DFT results

formula, space group, system, method, work function [eV]
Sc3CoIn3Ge2, P-62m, "(10-10) surface, 12.1 Å film", DFT-r2SCAN, 3.7
LaPtAuSi2, P4/nmm, "(100) surface, 12.9 Å film", DFT-PBEsol, 4.2
Bi2Hf3P2Zr(11-20), No. 156, 3.8 Å film, HSEsol, 4.5
HfNTi2(100), No. 65, 4.6 Å film, DFT-PBEsol, 4.1